Mg3Hf2O7 (Cmc21) by vdW-DF-C09 (remark: doubtful) => hole conductivity effective mass (directional harmonic mean) 0.992 mₑ
Bi$_2$O$_2$Se (I4/mmm), -2.4% strain along [001], no Poisson relaxation by PBEsol+D3(BJ) (remark: without LO-TO splitting) => top zone-centre optical mode 471 cm⁻¹
Sc2TiSiO7 (Cm), -1.2% biaxial strain in the (001) plane by PET-MAD-S 1.6 (machine-learned potential) => average volume per atom 12.1 Å3/atom
PdNi$_3$Si$_4$ (Pm) by revPBE => average volume per atom 13.2 Å3/atom
ordered SnS$_{0.5}$SeTe$_{0.5}$, freestanding sheet by PBE+D3(BJ) => density of states within about 0.2 eV of the Fermi energy 0.242 states/eV per atom
HfVTi$_2$Si$_4$ (Pmm2) by PET-OMat-S (machine-learned potential) (remark: without LO-TO splitting) => top zone-centre optical mode 402 cm⁻¹
SiC (P6$_3$/mmc) by DFT (PBEsol) => density of states within about 0.2 eV of the Fermi energy 0.110 states/eV per atom, total-energy difference E − E_Imm2 102.8 meV per atom
Y$_2$InN$_3$ (P$\bar{3}$m1) by DFT (r2SCAN) (remark: without LO-TO splitting) => top zone-centre optical mode 577 cm⁻¹
alpha-Ti (P63/mmc) by SevenNet-l3i5 (machine-learned potential) (remark: without LO-TO splitting) => top zone-centre optical mode 111 cm⁻¹
TaSnS$_4$, freestanding sheet, uniaxial strain of +0.75% in the sheet plane, transverse to the shortest primitive vector by DFT (LDA) => WF 5.74 eV
PbHgSe$_2$ (Cm) by mBJ => hole conductivity effective mass (directional harmonic mean) 0.604 mₑ
CsSrCl$_3$ (Cmcm), (100) biaxial strain, ε$_∥$ = +1.5%, ε$_⊥$ = 0 by DFT (PBEsol) => calculated E$_g$^dir 5.207 eV